With DFT-r2SCAN, we obtain for Ag1 Co1 H6 K2(11-20) (P-3m1, #164) (8.4 Å thick film) a VBM depth below vacuum of 3.76 eV.

With DFT-r2SCAN, we obtain for Ge1 O4 Ti1(001) (P2_1/c, #14) (7.4 Å thick film) a VBM depth below vacuum of 6.95 eV.

With DFT (LDA), we obtain for a nanosheet of Ga3 In5 Se4 Te4 (Cm, #8) (2-layer stack) (remark: doubtful) a VBM depth below vacuum of 5.16 eV.

Calculations on Cl6 Nb1 Rb1(11-20) (R-3m, #166) (19.2 Å thick film) with HSE12s yield a VBM depth below vacuum of 8.45 eV.

Calculations on the (010) surface of SrV2O6 (C2/m) (7.3 Å film) with DFT-HSE06 yield a VBM depth below vacuum of 7.30 eV.

Calculations on Fe1 O3 Sr2(001) (Immm, #71) (12.4 Å thick film) with HISS yield a VBM depth below vacuum of 2.84 eV.

With HISS+SOC, we obtain for the (010) surface of GaAl2Sb3 (Cc) (19.5 Å film) a VBM depth below vacuum of 5.16 eV.

With r2SCAN+rVV10, we obtain for strontium peroxide(010) (C2/c, #15) (7.6 Å thick film) a VBM depth below vacuum of 3.93 eV.